Calculated properties

Task: estimate the r2SCAN+rVV10 shifted to the HSE06 gap result for C11H13N5O4 (P2_1, #4).
Answer: onset of direct absorption at 1 per μm 4.67 eV, theoretical onset above band gap 0.12 eV, onset of direct absorption at 10 per μm 4.72 eV, direct absorption at 589 nm 0.00 per μm and efficiency of an ideal solar cell 0.5 μm thick by direct absorption 0.0 %

Task: estimate the r2SCAN shifted to the HSE06 gap result for RbH3As4O12 (P1, #1).
Answer: onset of direct absorption at 1 per μm 5.43 eV, theoretical onset above band gap 0.27 eV, onset of direct absorption at 10 per μm 6.30 eV, direct absorption at 589 nm 0.00 per μm and efficiency of an ideal solar cell 0.5 μm thick by direct absorption 0.0 %